DFT (r2SCAN) gives an O atom (bonded to 1 In and 2 Ga; 2.70 Å from the defect) at interstitial H (charge -1; as H on metal; nearest metals Ga at 1.7 Å, Ga at 1.8 Å, Ga at 2.5 Å, In at 2.8 Å and Ga at 3.2 Å) in amorphous InGaZnO4 (cooled at 270 K/ps) (remark: not checked against measurements; a learned potential made the glass; usually not the lowest form at this charge; includes a lasting rearrangement of the glass; without the cell's charged background, about 0.2 eV higher per unit of positive charge; with the core hole its sign may differ) an initial-state chemical shift of the O 1s binding energy from its mean in the defect-free film of -0.07 eV and a ΔEB(O 1s, initial state) with respect to the same site in the defect-free cell of -0.10 eV.